Calculated properties

* C6H9AlF3NO in P21/c: vdW-DF-C09 (remark: doubtful) harmonic mean of the directional hole effective masses 2.664 mₑ
* AgCuBrI in P3m1: r2SCAN (remark: without LO-TO splitting) maximum zone-center phonon frequency (no LO-TO splitting) 153 cm^-1
* Ba2Pd3 in R-3m: r2SCAN cell volume per atom 28.9 Å3/atom
* TaNbRu4Co2 in Pmm2: SevenNet-0 (machine-learned potential) GH 45.36 GPa, polycrystalline Young's modulus (Hill) 127.9 GPa, Poisson's ratio (Hill) 0.410, polycrystalline longitudinal sound velocity 5.032 km/s, S-wave velocity of the polycrystalline material 1.963 km/s, ΘD (elastic) 274.6 K
* Pt2Ag3 in I4/mmm: PBEsol second-order elastic constant C33 204.9 GPa, second-order elastic constant C44 63.41 GPa, Poisson's ratio (Hill) 0.376, polycrystalline longitudinal sound velocity 3.985 km/s, S-wave velocity of the polycrystalline material 1.775 km/s, ΘD (elastic) 237.4 K
* RbIBr2 in R-3m: HSE06 lattice parameter along the a axis 5.620 Å, cell length c 24.43 Å, density 2.775 g cm⁻³, mean nearest-neighbor separation 2.909 Å, shortest I–neighbor distance in the first coordination shell 2.705 Å, maximum first-shell bond length around iodine 2.705 Å; vs experiment: RbIBr2 (orthorhombic, Pnma): density = 3.84 g/cm³
* Co2PtPd in P4/nmm: LDA cell volume per atom 12.4 Å3/atom
* Ti3NiS6 in R-3, +1.6% equibiaxial strain in (0001), other strain components zero: r2SCAN electronic density of states near the Fermi level (within about 0.2 eV) 0.355 states/eV per atom, ΔE vs. the undeformed cell 4.948 meV/atom, mean in-plane stress σ∥ (positive = tensile) 3.172 GPa
* RuCoNi2Si8 in R-3m, pressurized to 9 GPa: vdW-DF3-opt2 theoretical E_gap 0.00 eV
* Pb2CdSn3S6 in C2/m: HSE06 theoretical lowest direct bandgap 0.746 eV
* BeSiAs2 in Amm2: PBEsol GH 51.14 GPa, polycrystalline Young's modulus (Hill) 126.1 GPa, Poisson's ratio (Hill) 0.233, polycrystalline longitudinal sound velocity 5.970 km/s, S-wave velocity of the polycrystalline material 3.524 km/s, ΘD (elastic) 436.8 K
* Zr4AuIn3 in P4/mmm: HSE06 theoretical E_gap 0.00 eV
* Ti2Pt6B in Fm-3m: r2SCAN net magnetic moment μ 0.31 Bohr magnetons per atom
* SiGeC2 in P3m1, at 4 GPa: HSE06 theoretical lowest direct bandgap 4.295 eV, harmonic mean of the directional hole effective masses 0.557 mₑ
* Cu4Ga4SeSTe6 in Pm: BEEF-vdW electronic density of states near the Fermi level (within about 0.4 eV) 0.429 states/eV per atom
* LaCrC2 in Amm2, pressurized to 4 GPa: PBEsol cell volume per atom 13.8 Å3/atom